Calculated properties

α-cristobalite SiO2(101) with a single-silanol density of 4.9 nm⁻², band of the symmetric Al-C stretch of CH3 bonded to Al (the lower in wavenumber of 2 such; one mode per cell) at the reacting site after the step O-SiMe3* + Al2Me6 → O-Al2Me5* + SiMe4 (earlier: SiMe3(NMe2) binds at O-H and loses NMe2 as HNMe2), 1.6 nm² per periodic cell by rev-vdW-DF2 (remark: such values missed their lab check in r2SCAN+rVV10; the product may have lower forms; less sure, as it couples to atoms that were held) → harmonic wavenumber 529 cm-1